Formula  Case  Theory  Remark  Longest Ru-Cl bond length within the adsorbate [Å]
RuCl2(CO)3 adsorbed on Ru/Si-terminated CsCl-type RuSi(110) precovered with 3.1 N(CH3)2 per nm²  slab area 0.97 × 10⁻¹⁴ cm² per cell  rev-vdW-DF2  the surface itself rearranges  2.53